DFT results

crystal, space group, system, functional, distance between the film's outermost nuclei other than H [Å], shortest distance between two atoms other than H [Å]
SiGe(11-20) slab, "P3m1, no. 156", "d_slab = 4.0 Å, hydrogen termination", PBE, 2.008, 2.355
Si, Ia-3, "(110) surface, 9.3 Å film, hydrogen-capped", r2SCAN, 9.099, 2.301
SnSiGe₂(11-20) slab, "P3m1, no. 156", "d_slab = 4.1 Å, hydrogen termination", LDA, 2.080, 2.383
SnC(10-10) slab, "P6₃mc, no. 186", "d_slab = 9.2 Å, hydrogen termination", PBEsol, 8.190, 2.159
SiSn, Imm2, "(100) surface, 6.3 Å film, hydrogen-capped", PBEsol, 4.434, 2.339
SnSi₅(100) slab, "I-4m2, no. 119", "d_slab = 7.9 Å, hydrogen termination", PBEsol, 6.114, 2.342
zinc-blende SiC(110) slab, -, "d_slab = 12.3 Å, hydrogen termination", PBE, 10.81, 1.875
4H-Ge(0001) slab, -, "d_slab = 20.0 Å, hydrogen termination", PBE, 17.38, 2.480
SnGe(001) slab, "Pmma, no. 51", "d_slab = 6.2 Å, hydrogen termination", PBEsol, 4.336, 2.538
Ge₃Si(11-20) slab, "P3m1, no. 156", "d_slab = 10.0 Å, hydrogen termination", PBE, 8.018, 2.414
GeSi₇(010) slab, "Cmm2, no. 35", "d_slab = 4.7 Å, hydrogen termination", PBE, 3.392, 2.364
C(111) slab, "Fd-3m, no. 227", "d_slab = 4.1 Å, hydrogen termination", PBEsol, 2.523, 1.531
alpha-Sn(110) slab, "Fd-3m, no. 227", "d_slab = 6.9 Å, hydrogen termination", PBEsol, 4.510, 2.799
Si₃Ge₂Sn(11-20) slab, "P3m1, no. 156", "d_slab = 8.1 Å, hydrogen termination", PBE, 6.531, 2.369
Si2GeSn, R3m, "(11-20) surface, 10.2 Å film, hydrogen-capped", PBEsol, 8.502, 2.365
Si₃GeSn₂(100) slab, "Imm2, no. 44", "d_slab = 8.2 Å, hydrogen termination", PBEsol, 6.287, 2.341
SnSi₂Ge₃(100) slab, "I-4m2, no. 119", "d_slab = 6.1 Å, hydrogen termination", PBE, 4.174, 2.406
SnGe3, R3m, "(11-20) surface, 4.2 Å film, hydrogen-capped", PBEsol, 2.148, 2.434
GeSi₃(110) slab, "Cmcm, no. 63", "d_slab = 19.0 Å, hydrogen termination", r2SCAN, 16.56, 2.344
GeSi₂(100) slab, "C2/m, no. 12", "d_slab = 17.5 Å, hydrogen termination", PBEsol, 15.52, 2.345